{"formula": "hexagonal Pd3In", "sg": "P63/mmc", "case": "(10-10)-oriented surface, 9.8-Å-thick slab", "xc": "r2SCAN+SOC", "surface energy [J/m2]": 1.24}
{"formula": "cubic CoPt3", "sg": "Pm-3m", "case": "(111)-oriented surface, 8.8-Å-thick slab", "xc": "r2SCAN", "remark": "doubtful", "surface energy [J/m2]": 1.77}
{"formula": "Y2Ni2Sn", "case": "(010) film, about 11 Å thick, with Pt for the outermost Ni", "xc": "r2SCAN", "E_vac − EF [eV]": 3.92}
{"formula": "Ra2VNbO6", "sg": "Fm-3m", "case": "neutral O vacancy, 30-atom cell, from the pure elements", "xc": "r2SCAN", "remark": "not the ground state", "ΔEf [eV]": 5.23}
{"formula": "tetragonal Ta2VMo3", "sg": "P4/mmm", "case": "(101)-oriented surface, 6.0-Å-thick slab", "xc": "HSEsol", "E_vac − EF [eV]": 3.81}
{"formula": "LaY2ScO6", "sg": "Cm", "case": "(010) surface, 7.4 Å film", "xc": "vdW-DF-C09", "remark": "doubtful: it includes the strain energy of another functional's geometry", "surface energy [J/m2]": 1.33}
{"formula": "A15 Nb3Ge", "case": "Li_Ge center, 25% Li substitution", "xc": "r2SCAN", "remark": "doubtful: the average over energy may be far from the value at the Fermi level itself, and can even change the other way", "density of states within about 0.4 eV of the Fermi energy [states/eV per atom]": 1.096}
{"formula": "Cu2Sb-type MnAlGe", "sg": "P4/nmm", "case": "Hg substituting for Al, 1 in 8", "xc": "HISS", "density of states within about 0.4 eV of the Fermi energy [states/eV per atom]": 0.253, "spin polarization near EF [%]": -2.20, "net spin magnetisation per cell [μB]": 32.37, "largest on-site spin moment [μB]": 4.291}